First-principles data

At the DFT-r2SCAN level, interstitial He in Zr3NbC4 in R-3m shows a binding energy of one added He atom of -4.35 eV, a volume that one added He atom takes up of 4.9 Å³ and a change of the cell's net moment with one He atom added of 0.00 μB.
At the DFT-r2SCAN level, interstitial helium in SrLaNiRuO6 in Cm shows a binding energy of one added He atom of -1.81 eV, a volume that one added He atom takes up of 5.3 Å³ and a change of the cell's net moment with one He atom added of 0.00 μB.
At the DFT-r2SCAN level, interstitial helium in HfAs2 in Pnma (remark: in a cell of 24 atoms) shows a binding energy of one added He atom of -2.54 eV and a volume that one added He atom takes up of 6.3 Å³.
At the DFT-r2SCAN level, interstitial helium in Ba2Pd3In5 in Ibam shows a binding energy of one added He atom of -1.02 eV, a volume that one added He atom takes up of 6.9 Å³ and a change of the cell's net moment with one He atom added of 0.00 μB.